orthorhombic CsAuF₄ (cesium tetrafluoroaurate) (No. 71) was studied in DFT (r2SCAN), where its average volume of cesium atoms by Bader partitioning equals 33.6 Å³, its average volume of gold atoms by Bader partitioning equals 18.6 Å³ and its average volume of fluorine atoms by Bader partitioning equals 15.1 Å³.

monoclinic Sn₅Ag₆ (No. 15) was studied in DFT (r2SCAN), where its average volume of silver atoms by Bader partitioning equals 19.7 Å³ and its average volume of tin atoms by Bader partitioning equals 25.6 Å³.

Within DFT (r2SCAN), orthorhombic Pd₂Ca₃Si₂ (No. 57) is found to have an average volume of calcium atoms by Bader partitioning of 14.5 Å³, an average volume of palladium atoms by Bader partitioning of 25.8 Å³ and an average volume of silicon atoms by Bader partitioning of 27.9 Å³.

Within DFT (r2SCAN), Ti6IrSn2 (P-62m) is found to have an average volume of titanium atoms by Bader partitioning of 12.9 Å³, an average volume of iridium atoms by Bader partitioning of 27.7 Å³ and an average volume of tin atoms by Bader partitioning of 29.1 Å³.

Within r2SCAN+rVV10, monoclinic CeCs₂Cl₄F₂ (No. 12) is found to have an average volume of cesium atoms by Bader partitioning of 36.6 Å³, an average volume of cerium atoms by Bader partitioning of 16.9 Å³, an average volume of chlorine atoms by Bader partitioning of 33.1 Å³ and an average volume of fluorine atoms by Bader partitioning of 18.5 Å³.

Within r2SCAN+U, rhombohedral AlNiBi₂O₆ (No. 146) is found to have an average volume of bismuth atoms by Bader partitioning of 16.5 Å³, an average volume of aluminum atoms by Bader partitioning of 3.2 Å³, an average volume of nickel atoms by Bader partitioning of 8.7 Å³ and an average volume of oxygen atoms by Bader partitioning of 12.1 Å³.

triclinic C₁₁H₉ClN₄O₄ (No. 2) was studied in r2SCAN+rVV10, where its average volume of carbon atoms by Bader partitioning equals 8.9 Å³, its average volume of hydrogen atoms by Bader partitioning equals 4.6 Å³, its average volume of oxygen atoms by Bader partitioning equals 16.4 Å³, its average volume of nitrogen atoms by Bader partitioning equals 13.1 Å³ and its average volume of chlorine atoms by Bader partitioning equals 28.8 Å³.

Within DFT (r2SCAN), La2Rh4PtB4 (Fmmm) is found to have an average volume of lanthanum atoms by Bader partitioning of 19.9 Å³, an average volume of rhodium atoms by Bader partitioning of 16.2 Å³, an average volume of platinum atoms by Bader partitioning of 20.1 Å³ and an average volume of boron atoms by Bader partitioning of 8.7 Å³.

Within DFT (r2SCAN), tetragonal Al₃Zn₄CuLa₂ (No. 115) is found to have an average volume of lanthanum atoms by Bader partitioning of 23.1 Å³, an average volume of copper atoms by Bader partitioning of 17.6 Å³, an average volume of zinc atoms by Bader partitioning of 21.9 Å³ and an average volume of aluminum atoms by Bader partitioning of 14.8 Å³.

Within DFT (r2SCAN), orthorhombic ZnFe₂Y₆ (No. 71) is found to have an average volume of yttrium atoms by Bader partitioning of 22.4 Å³, an average volume of iron atoms by Bader partitioning of 28.6 Å³ and an average volume of zinc atoms by Bader partitioning of 38.1 Å³.

Within DFT (r2SCAN), tetragonal MgCa₃Sr₄ (No. 123) is found to have an average volume of strontium atoms by Bader partitioning of 32.1 Å³, an average volume of calcium atoms by Bader partitioning of 62.9 Å³ and an average volume of magnesium atoms by Bader partitioning of 55.9 Å³.

Within DFT (r2SCAN), Rb3GdSb2O6 (P-3m1) is found to have an average volume of rubidium atoms by Bader partitioning of 25.3 Å³, an average volume of gadolinium atoms by Bader partitioning of 14.6 Å³, an average volume of antimony atoms by Bader partitioning of 27.6 Å³ and an average volume of oxygen atoms by Bader partitioning of 16.7 Å³.

hexagonal GaAuZr₄N₂ (No. 187) was studied in DFT (r2SCAN), where its average volume of zirconium atoms by Bader partitioning equals 13.8 Å³, its average volume of gold atoms by Bader partitioning equals 26.3 Å³, its average volume of gallium atoms by Bader partitioning equals 23.9 Å³ and its average volume of nitrogen atoms by Bader partitioning equals 12.6 Å³.

Within DFT (r2SCAN), orthorhombic BaTiS₃ (barium titanium sulfide) (No. 36) is found to have an average volume of barium atoms by Bader partitioning of 26.7 Å³, an average volume of titanium atoms by Bader partitioning of 8.7 Å³ and an average volume of sulfur atoms by Bader partitioning of 27.2 Å³.

Within DFT (r2SCAN), monoclinic Ni₂Zr₃Y₂ (No. 12) is found to have an average volume of yttrium atoms by Bader partitioning of 18.4 Å³, an average volume of zirconium atoms by Bader partitioning of 22.4 Å³ and an average volume of nickel atoms by Bader partitioning of 24.3 Å³.

Within r2SCAN+rVV10, orthorhombic Tl₂LiNaTe₂ (No. 72) is found to have an average volume of sodium atoms by Bader partitioning of 9.6 Å³, an average volume of lithium atoms by Bader partitioning of 4.1 Å³, an average volume of thallium atoms by Bader partitioning of 34.4 Å³ and an average volume of tellurium atoms by Bader partitioning of 48.6 Å³.

orthorhombic Ga₅Cu₂Ba (No. 71) was studied in DFT (r2SCAN), where its average volume of barium atoms by Bader partitioning equals 25.3 Å³, its average volume of copper atoms by Bader partitioning equals 15.8 Å³ and its average volume of gallium atoms by Bader partitioning equals 18.6 Å³.

Within r2SCAN+rVV10, trigonal Ag₄LiCl₅ (No. 156) is found to have an average volume of lithium atoms by Bader partitioning of 3.7 Å³, an average volume of silver atoms by Bader partitioning of 23.3 Å³ and an average volume of chlorine atoms by Bader partitioning of 29.3 Å³.

Within DFT (r2SCAN), orthorhombic Al₄NiHf (No. 63) is found to have an average volume of hafnium atoms by Bader partitioning of 16.3 Å³, an average volume of nickel atoms by Bader partitioning of 26.6 Å³ and an average volume of aluminum atoms by Bader partitioning of 12.7 Å³.

BaMg2Al (Cmcm) was studied in DFT (r2SCAN), where its average volume of barium atoms by Bader partitioning equals 33.1 Å³, its average volume of magnesium atoms by Bader partitioning equals 17.9 Å³ and its average volume of aluminum atoms by Bader partitioning equals 53.5 Å³.

Within DFT (r2SCAN), Zr2As2SeS (Imm2) is found to have an average volume of zirconium atoms by Bader partitioning of 13.3 Å³, an average volume of arsenic atoms by Bader partitioning of 23.2 Å³, an average volume of selenium atoms by Bader partitioning of 24.3 Å³ and an average volume of sulfur atoms by Bader partitioning of 22.9 Å³.

rhombohedral GaPt₆Ba₂Si (No. 166) was studied in DFT (r2SCAN), where its average volume of barium atoms by Bader partitioning equals 25.4 Å³, its average volume of platinum atoms by Bader partitioning equals 23.2 Å³, its average volume of gallium atoms by Bader partitioning equals 13.8 Å³ and its average volume of silicon atoms by Bader partitioning equals 9.4 Å³.

Within DFT (r2SCAN), Li4PdZrO6 (C2) is found to have an average volume of lithium atoms by Bader partitioning of 3.0 Å³, an average volume of palladium atoms by Bader partitioning of 10.8 Å³, an average volume of zirconium atoms by Bader partitioning of 9.8 Å³ and an average volume of oxygen atoms by Bader partitioning of 13.7 Å³.

hexagonal CdRbP (No. 194) was studied in r2SCAN+rVV10, where its average volume of rubidium atoms by Bader partitioning equals 28.5 Å³, its average volume of cadmium atoms by Bader partitioning equals 25.4 Å³ and its average volume of phosphorus atoms by Bader partitioning equals 34.3 Å³.

Within r2SCAN+U+rVV10, Cu2(NO3)4·5H2O (C2/c) is found to have an average volume of copper atoms by Bader partitioning of 9.7 Å³, an average volume of nitrogen atoms by Bader partitioning of 5.4 Å³, an average volume of hydrogen atoms by Bader partitioning of 1.7 Å³ and an average volume of oxygen atoms by Bader partitioning of 14.3 Å³.

Within r2SCAN+rVV10, orthorhombic RbCsHI₃ (No. 63) is found to have an average volume of cesium atoms by Bader partitioning of 41.5 Å³, an average volume of rubidium atoms by Bader partitioning of 31.0 Å³, an average volume of hydrogen atoms by Bader partitioning of 5.5 Å³ and an average volume of iodine atoms by Bader partitioning of 60.6 Å³.

CuAuGa2 (Imm2) was studied in DFT (r2SCAN), where its average volume of copper atoms by Bader partitioning equals 13.6 Å³, its average volume of gold atoms by Bader partitioning equals 21.5 Å³ and its average volume of gallium atoms by Bader partitioning equals 14.5 Å³.

Within DFT (r2SCAN), tetragonal Ga₃InPt₄Ca₂ (No. 115) is found to have an average volume of calcium atoms by Bader partitioning of 13.7 Å³, an average volume of platinum atoms by Bader partitioning of 25.7 Å³, an average volume of indium atoms by Bader partitioning of 18.2 Å³ and an average volume of gallium atoms by Bader partitioning of 15.0 Å³.

Within DFT (r2SCAN), cubic AlTlO₂ (No. 227) is found to have an average volume of thallium atoms by Bader partitioning of 27.3 Å³, an average volume of aluminum atoms by Bader partitioning of 3.3 Å³ and an average volume of oxygen atoms by Bader partitioning of 16.7 Å³.

monoclinic BSeF (No. 6) was studied in r2SCAN+rVV10, where its average volume of boron atoms by Bader partitioning equals 4.8 Å³, its average volume of selenium atoms by Bader partitioning equals 26.1 Å³ and its average volume of fluorine atoms by Bader partitioning equals 14.8 Å³.

Sc6CuAu5 (Cmmm) was studied in DFT (r2SCAN), where its average volume of scandium atoms by Bader partitioning equals 11.1 Å³, its average volume of copper atoms by Bader partitioning equals 20.7 Å³ and its average volume of gold atoms by Bader partitioning equals 28.2 Å³.

orthorhombic Ca₇Sr₅ (No. 25) was studied in DFT (r2SCAN), where its average volume of strontium atoms by Bader partitioning equals 40.0 Å³ and its average volume of calcium atoms by Bader partitioning equals 53.7 Å³.